First-principles data

low-density a-InGaZnO₄ model with ρ = 5.53 g·cm⁻³, Ga atom (bonded to 4 O; 2.83 Å from the defect) at interstitial H (charge -1; as a hydroxyl; nearest metals Ga at 2.4 Å, In at 2.6 Å, In at 2.8 Å, Ga at 2.8 Å and In at 2.8 Å) by LAK on r2SCAN geometries (remark: such values missed their lab check; a learned potential made the glass; the structure isn't a minimum in HSE06; metals trap two of the electrons, and in HSE06 such forms are almost never as stable as charge +1; includes a lasting rearrangement of the glass) → quadrupole interaction constant C_Q of the ⁷¹Ga nucleus -10.7 MHz